Crystal & Case & Theory & Remark & Result \\
\hline
H⁻ formation from gaseous SnH₂(SiH₃) by electron-induced ion-pair dissociation, leaving a rearranged SnH(SiH₃)⁺ fragment & - & CCSD(T)//ωB97X-D3(BJ) & not checked against measurements & 0 K thermochemical limit for the reaction 8.81 eV \\
gaseous CMe2 & name: dimethylcarbon & ωB97M-V//ωB97X-D3(BJ) & a ground state's spin is unsure & ground-state 2S + 1 value 1 \\
gas-phase ion-pair formation e⁻ + Te(iPr)F → TeF⁻ + iPr⁺ + e⁻ & - & ωB97M-V//ωB97X-D3(BJ) & not checked against measurements & 0 K thermochemical limit for the reaction 7.26 eV \\
reaction 3 RhH(PF3)4(g) + 4 SiH4(g) → Rh3Si4(s) + 12 PF3(g) + 19/2 H2(g) & - & ωB97M(2) with measured sublimation enthalpies and rev-vdW-DF2's formation energy of the solid & the same calculation in ωB97M-V missed its lab check & enthalpy change of the reaction at 298 K 0.75 eV \\
gas-phase addition reaction of MoO₂I₂ with N₂H₄ giving MoO(NH₂NH)(OH)I₂ & - & ωB97X-D3(BJ) & - & Hirshfeld stockholder charge of the first reactant's molybdenum atom 0.75 e; length of the reacting H–N bond in the second reactant 1.02 Å; second-reactant Mayer bond order for the H–N bond that undergoes reaction 0.99 \\
(2×2)-O/Ru(0001) (0.25 ML, hcp hollow) & N atom (bonded to H, C and N; donating an H bond to O) of intact adsorbed 1,2,4-triazole, adsorbate coverage of 0.99 per nm² & r2SCAN ΔSCF on r2SCAN+rVV10 geometries & not checked against measurements & core-level N 1s binding-energy shift (relative to N bonded to H, C and N in gaseous triazole, after adding the adsorbate-free surface's work function) -1.60 eV; initial-state part of the N 1s shift (relative to N bonded to H, C and N in gaseous triazole, after adding the adsorbate-free surface's work function) 0.96 eV; final-state (screening) part of the N 1s shift (relative to N bonded to H, C and N in gaseous triazole, after adding the adsorbate-free surface's work function) -2.56 eV \\
amorphous indium gallium zinc oxide (In:Ga:Zn = 5:1:6 in atomic ratio) with interstitial oxygen & at a site where it rests at charge 0 as a peroxide ion, with O bonded to Zn at 2.15 Å, In at 2.26 Å, Zn at 2.45 Å, and O bonded to Zn at 2.01 Å, In at 2.23 Å, Ga at 2.32 Å, Fermi level at the conduction band minimum, against ½O2 & DFT-r2SCAN & a learned potential made the glass; not checked against measurements, and a related check on crystals missed; a single hole may be bound too weakly; one site in one model; includes a lasting rearrangement of the glass & charged-state formation energy (q = -1) 0.47 eV \\
hydroxylated (1̄11) face of monoclinic-phase HfO₂ bearing 2.3 terminal and 2.3 bridging OH groups per square nanometer & C atom (bonded to 2 H and 2 C; one of 2 alike) of intact adsorbed trimethyl(pyrrolidino)silane, adsorbate coverage of 0.76 per nm² & r2SCAN ΔSCF on r2SCAN+rVV10 geometries & its lab check passed, but had no case like this & C 1s core ionization energy (relative to the vacuum level of the surface with no adsorbate, calibrated using one experimental peak) 290.01 eV \\